Calculated properties

[PBEsol] Sc3Ru3Ge2Si [P-62m, No. 189], (10-10) surface plane, t_film = 17.9 Å: near-Fermi-level density of states (DOS, window half-width ≈ 0.2 eV) = 0.428 states/eV per atom
[r2SCAN] SrRuNiSi2 [I-4m2, No. 119], (100) surface plane, t_film = 6.0 Å: near-Fermi-level density of states (DOS, window half-width ≈ 0.2 eV) = 0.446 states/eV per atom
[HSE06] AuInBi [P6_3mc, No. 186], (11-20) surface plane, t_film = 9.0 Å: near-Fermi-level density of states (DOS, window half-width ≈ 0.2 eV) = 0.268 states/eV per atom
[SOGGA] SrMg2PtIn [I4mm, No. 107], (100) surface plane, t_film = 8.7 Å: near-Fermi-level density of states (DOS, window half-width ≈ 0.2 eV) = 0.618 states/eV per atom
[r2SCAN] NbW2S3Te3 [Cm], sheet, 1 layer: near-Fermi-level density of states (DOS, window half-width ≈ 0.2 eV) = 0.403 states/eV per atom
[r2SCAN] Ag2Al [C2/m, No. 12], (100) surface plane, t_film = 14.8 Å: near-Fermi-level density of states (DOS, window half-width ≈ 0.2 eV) = 0.281 states/eV per atom
[r2SCAN] Yb3AuIn3Ge2 [P-62m, No. 189], (10-10) surface plane, t_film = 18.9 Å (remark: doubtful): near-Fermi-level density of states (DOS, window half-width ≈ 0.2 eV) = 2.910 states/eV per atom
[r2SCAN-L] BaSrF2 [R-3m, No. 166], (11-20) surface plane, t_film = 8.8 Å: near-Fermi-level density of states (DOS, window half-width ≈ 0.2 eV) = 0.338 states/eV per atom
[LDA] CaZn2Al2 [P4/nmm, No. 129], (110) surface plane, t_film = 4.1 Å: near-Fermi-level density of states (DOS, window half-width ≈ 0.2 eV) = 0.570 states/eV per atom
[HSE06] Ba3SrCa2 [P4/mmm, No. 123], (110) surface plane, t_film = 13.2 Å: near-Fermi-level density of states (DOS, window half-width ≈ 0.2 eV) = 1.076 states/eV per atom
[r2SCAN+rVV10] CrNi5Zn4 [P4/mmm], (110) surface, 3.6 Å film: near-Fermi-level density of states (DOS, window half-width ≈ 0.2 eV) = 0.869 states/eV per atom
[PBEsol] Nb3V4Sn2 [P-3m1, No. 164], (11-20) surface plane, t_film = 6.7 Å: near-Fermi-level density of states (DOS, window half-width ≈ 0.2 eV) = 1.228 states/eV per atom
[r2SCAN] Ba5Mg [P4/mmm], (110) surface, 12.3 Å film: near-Fermi-level density of states (DOS, window half-width ≈ 0.2 eV) = 1.508 states/eV per atom
[PBEsol] SmCoGe, (100)-oriented slab, ca. 11 Å thick, outermost germanium exchanged for lead (remark: doubtful): near-Fermi-level density of states (DOS, window half-width ≈ 0.2 eV) = 3.434 states/eV per atom, spin polarisation in the vicinity of the Fermi level = 84.14 %, largest atomic spin magnetic moment = 5.571 μ_B
[PBEsol] HfIn2, (001)-oriented slab, ca. 13 Å thick, outermost indium exchanged for aluminum: near-Fermi-level density of states (DOS, window half-width ≈ 0.2 eV) = 0.418 states/eV per atom
[r2SCAN] Sc2CoSi2 [P4/mbm, No. 127], (100) surface plane, t_film = 15.2 Å: near-Fermi-level density of states (DOS, window half-width ≈ 0.2 eV) = 0.688 states/eV per atom
[optB88-vdW] Ti4IrRh [P4/mmm], (101) surface, 11.6 Å film: near-Fermi-level density of states (DOS, window half-width ≈ 0.2 eV) = 0.811 states/eV per atom
[LDA] Ti3Cu2Ga [P4/mmm, No. 123], (110) surface plane, t_film = 3.9 Å: near-Fermi-level density of states (DOS, window half-width ≈ 0.2 eV) = 1.648 states/eV per atom
[vdW-DF-cx] TaMoSi [Ima2], (010) surface, 9.0 Å film: near-Fermi-level density of states (DOS, window half-width ≈ 0.2 eV) = 0.954 states/eV per atom
[LDA] Nb3Rh [Fm-3m, No. 225], (110) surface plane, t_film = 9.0 Å: near-Fermi-level density of states (DOS, window half-width ≈ 0.2 eV) = 0.920 states/eV per atom
[PBEsol] LaPd4Sn2 [P4_2/mnm, No. 136], (100) surface plane, t_film = 4.0 Å: near-Fermi-level density of states (DOS, window half-width ≈ 0.2 eV) = 0.781 states/eV per atom
[HSEsol] CaIr2Zn4 [I4/mmm, No. 139], (101) surface plane, t_film = 4.1 Å: near-Fermi-level density of states (DOS, window half-width ≈ 0.2 eV) = 0.325 states/eV per atom
[optPBE-vdW] BaAg2Ge2, (100)-oriented slab, ≈9-Å-thick layer (remark: doubtful): near-Fermi-level density of states (DOS, window half-width ≈ 0.2 eV) = 0.438 states/eV per atom
[PBEsol] Pd5Au7, (100)-oriented slab, approximately 13 Å in thickness, {10-12}-oriented with respect to the parent hexagonal axes: near-Fermi-level density of states (DOS, window half-width ≈ 0.2 eV) = 0.603 states/eV per atom
[HSE06] LaRhGa [P63/mmc], (11-20) surface, 6.5 Å film (remark: doubtful: the cell's symmetry or starting geometry may have kept it from a lower structure): near-Fermi-level density of states (DOS, window half-width ≈ 0.2 eV) = 0.694 states/eV per atom
[HSE06] RuPt5 [P4/mmm]: near-Fermi-level density of states (DOS, window half-width ≈ 0.2 eV) = 1.032 states/eV per atom
[rev-vdW-DF2] ScPtSn [P6_3mc, No. 186], (11-20) surface plane, t_film = 9.0 Å: near-Fermi-level density of states (DOS, window half-width ≈ 0.2 eV) = 0.725 states/eV per atom
[LDA] CaMgYZn [F-43m, No. 216], (110) surface plane, t_film = 10.4 Å: near-Fermi-level density of states (DOS, window half-width ≈ 0.2 eV) = 0.906 states/eV per atom
[HSE06] Ta2Ni3 [P4/nmm, No. 129], (110) surface plane, t_film = 4.4 Å: near-Fermi-level density of states (DOS, window half-width ≈ 0.2 eV) = 0.444 states/eV per atom
[HISS] BaAu4As2 [C2/m, No. 12], (100) surface plane, t_film = 4.0 Å: near-Fermi-level density of states (DOS, window half-width ≈ 0.2 eV) = 0.288 states/eV per atom
[rMS-RPBEl] CoTeS [P3m1, No. 156], freestanding sheet, 4-layer stack: near-Fermi-level density of states (DOS, window half-width ≈ 0.2 eV) = 0.455 states/eV per atom
[PBEsol] IrCo, (010)-oriented slab, ~8 Å slab cut parallel to {0001} of the hexagonal parent structure, with Ni occupying the outermost Co sites: near-Fermi-level density of states (DOS, window half-width ≈ 0.2 eV) = 1.316 states/eV per atom, spin polarisation in the vicinity of the Fermi level = -1.10 %, largest atomic spin magnetic moment = 1.311 μ_B